{"compound": "trigonal AlAsB2P2", "space_group": "P3m1", "method": "PBEsol", "remark": "without LO-TO splitting", "highest optical phonon frequency at Γ [cm⁻¹]": 721}
{"compound": "tetragonal Fe2O4Zn", "space_group": "I41/amd", "system": "neutral Fe-on-Zn antisite defect, pure-element reservoirs, 28-atom supercell", "method": "optB88-vdW", "defect formation enthalpy ΔHf [eV]": 0.42}
{"compound": "Mo4S5Se3", "space_group": "P3m1", "system": "W substituting for Mo (site 1 of 4), 1 in 12", "method": "vdW-DF", "remark": "doubtful: it includes the strain energy of another functional's geometry", "substitutional energy [eV]": 0.32}
{"compound": "In3GaSc2N6", "space_group": "Cm", "method": "r2SCAN", "theoretical energy gap [eV]": 1.61}